* (1 0 1)-oriented AlInBaTe$_4$ surface (#125), thickness t = 8.1 Å: PBEsol specific surface energy 0.46 J/m²
* (0 1 0)-oriented Ag$_2$AsS$_3$ surface (#44), thickness t = 5.7 Å: PBEsol specific surface energy 0.27 J/m²
* FePd3Au (C2/c), (001) surface, 6.7 Å film: EAM (force field) specific surface energy 1.44 J/m²
* ScTi2Zn6 (P6/mmm), (10-10) surface, 6.4 Å film: r²SCAN specific surface energy 1.76 J/m²
* (1 1 0)-oriented NbK$_2$Cl$_2$Br$_4$ surface (#12), thickness t = 11.7 Å: PET-MAD-S 1.6 (machine-learned potential) specific surface energy 0.07 J/m²
* (10$\bar{1}$0)-oriented Co$_4$WTa surface (#186), thickness t = 4.0 Å: EAM (force field) specific surface energy 2.45 J/m²
* (11$\bar{2}$0)-oriented Sn$_3$TiSr surface (#194), thickness t = 10.4 Å: SevenNet-l3i5 (machine-learned potential) specific surface energy 0.67 J/m²
* (1 1 1)-oriented PdFr$_2$Br$_6$ surface (#225), thickness t = 18.6 Å: HSE06 specific surface energy 0.06 J/m²
* Ti2IrGe2 (P4/mnc), (100) surface, 6.4 Å film: PBEsol specific surface energy 1.69 J/m²
* (10$\bar{1}$0)-oriented Hf$_2$AsP surface (#166), thickness t = 6.4 Å: MACE-MPA-0 (machine-learned potential) specific surface energy 1.35 J/m²
* Sc2SbTe (R-3m), (11-20) surface, 8.2 Å film: HISS (remark: doubtful: it includes the strain energy of another functional's geometry) specific surface energy 0.93 J/m²
* (0 1 0)-oriented La$_6$P$_5$S surface (#12), thickness t = 6.3 Å: PBEsol specific surface energy 1.48 J/m²
* Ta3WMo (C2/m), (010) surface, 4.5 Å film: EAM (force field) specific surface energy 2.12 J/m²
* (0001)-oriented Pt$_3$SrBa$_3$ surface (#148), thickness t = 12.0 Å: SG4 (remark: doubtful: it includes the strain energy of another functional's geometry) specific surface energy 0.39 J/m²
* MnFe2Pt2Ni (P4/mmm), (110) surface, 3.8 Å film: PBEsol (remark: not the ground state; doubtful) specific surface energy 2.97 J/m²
* BaCrO4 (Pnma), (100) surface, 4.5 Å film: CHGNet 0.3.0 (machine-learned potential) specific surface energy 0.23 J/m²
* (0001)-oriented In$_3$Rh$_2$ surface (#164), thickness t = 10.9 Å: PBEsol specific surface energy 1.06 J/m²
* (1 0 0)-oriented Cu$_2$MnMgS$_4$ surface (#121), thickness t = 8.0 Å: HSE06 (remark: doubtful: it includes the strain energy of another functional's geometry) specific surface energy 0.81 J/m²
* (1 1 0)-oriented ZnCu$_2$Zr surface (#225), thickness t = 6.5 Å: r²SCAN specific surface energy 1.83 J/m²
* (1 0 0)-oriented Sn$_3$FeLa surface (#107), thickness t = 4.7 Å: PET-OMat-S (machine-learned potential) specific surface energy 0.71 J/m²
* (1 0 0)-oriented HgMgS$_2$ surface (#33), thickness t = 14.2 Å: HSE06 specific surface energy 0.36 J/m²
* (11$\bar{2}$0)-oriented Ni$_2$TiHfSi$_2$ surface (#160), thickness t = 9.9 Å: r²SCAN specific surface energy 2.52 J/m²
* Rb2KAt3(11-20) surface (P-3m1, #164), 7.8 Å film: BEEF-vdW (remark: doubtful: it includes the strain energy of another functional's geometry) specific surface energy 0.21 J/m²
* (0 0 1)-oriented arsenopyrite-type FeAsSe surface, thickness t = 10.8 Å: r²SCAN (remark: doubtful: the cells may differ in a second way, such as a distortion that only some of them made, so their differences needn't come from the stated change) specific surface energy 0.84 J/m²
* (0 1 0)-oriented YCaO$_2$Cl surface (#12), thickness t = 7.9 Å: PBEsol specific surface energy 0.79 J/m²
* Mg3PdAl3Ge2 (P-62m), (10-10) surface, 17.5 Å film: PBEsol specific surface energy 0.99 J/m²
* Hf3TiP4 (P3m1), (11-20) surface, 5.4 Å film: rev-vdW-DF2 (remark: doubtful: it includes the strain energy of another functional's geometry) specific surface energy 2.02 J/m²
* (10$\bar{1}$0)-oriented CuMgSb surface (#186), thickness t = 15.0 Å: HSE06 (remark: doubtful: it includes the strain energy of another functional's geometry) specific surface energy 0.87 J/m²
* (10$\bar{1}$0)-oriented ReBe$_2$ surface (#194), thickness t = 3.8 Å: HISS (remark: doubtful: it includes the strain energy of another functional's geometry) specific surface energy 4.15 J/m²
* (10$\bar{1}$0)-oriented NiZr$_2$P$_2$ surface (#194), thickness t = 9.7 Å: LDA (remark: doubtful: it includes the strain energy of another functional's geometry) specific surface energy 2.56 J/m²
* (10$\bar{1}$0)-oriented BiSnCu$_2$ surface (#164), thickness t = 11.0 Å: r²SCAN specific surface energy 0.57 J/m²
* (0001)-oriented Mo$_4$V surface (#166), thickness t = 8.9 Å: mBEEF (remark: doubtful: it includes the strain energy of another functional's geometry) specific surface energy 3.15 J/m²